First-principles data

clean Pd(111) surface, surface Pd atom (bonded to 9 Pd, and to Si of the adsorbate; level with the adsorbate-free surface's top heavy atom; one of 2 alike) beside reacted SiHCl3 (split into Cl3Si (on Pd) and H (on Pd)), 0.95 nm⁻² coverage by r2SCAN ΔSCF on r2SCAN+rVV10 geometries (remark: its lab check passed, but had no case like this; other products may be lower) => core-level Pd 3d5/2 binding energy (from the Fermi level, calibrated to one measured line) 335.43 eV, core-level Pd 3d5/2 binding-energy shift (relative to the substrate's own line) 0.35 eV, initial-state part of the Pd 3d5/2 shift (relative to the substrate's own line) -0.13 eV, final-state (screening) part of the Pd 3d5/2 shift (relative to the substrate's own line) 0.48 eV